compound & theory & ΔEf [eV/atom] & experiment \\
\hline
alpha-titanium(II) oxide & r2SCAN meta-GGA & -2.8 & formation enthalpy -542.66 kJ/mol (alpha) \\